Formula  System  Functional  Remark  Result
a free-standing (101) film of 7 cation layers cut from polar orthorhombic (Pca21) HfO2  polar axis c, bare  one-shot HSE06 on r2SCAN+rVV10 orbitals and geometries  this method missed its lab check; it may have no barrier to the lower form; only metastable; the k-mesh can miss a band edge  IE from the bulk valence band edge (P⁺ face) 6.38 eV; ionisation energy from the bulk band edge (polarisation's negative face) 8.68 eV
free-standing Hf0.5Zr0.5O2 slab (parent phase: polar orthorhombic Pca21, orientation: (100), cation layers: 6)  P ∥ c, alt. Hf/Zr planes, O swapped for 2 F on both sides, 1× per side per 26 Å²  HSE06 on r2SCAN+rVV10 geometries  this method missed its lab check; the k-mesh can miss a band edge  IE from the bulk valence band edge (P⁺ face) 8.91 eV; ionisation energy from the bulk band edge (polarisation's negative face) 9.11 eV
a free-standing (111) film of 8 cation layers cut from cubic (Fm-3m) ZrO2  bare, held to its symmetry  r2SCAN+rVV10  not checked against measurements; keeps its phase only while its symmetry is held; the k-mesh can miss a band edge  ionisation energy I (mean of top and bottom faces) 7.20 eV; E_ea averaged over the two sides 3.23 eV; theoretical VBM–CBM gap (counting any surface states) 3.97 eV